At the r2SCAN level, scandium oxysulfide (Sc2O2S) [P6_3/mmc] shows a mean atoms-in-molecules (AIM) basin volume for Sc of 8.9 Å^3, a mean atoms-in-molecules (AIM) basin volume for O of 12.9 Å^3 and a mean atoms-in-molecules (AIM) basin volume for S of 23.9 Å^3.
At the r2SCAN level, Ca5Au3 [P63/mcm] shows a CIE L* of 90, a CIE a* of -1, a b* of 1 and a metric chroma C*ab of 1.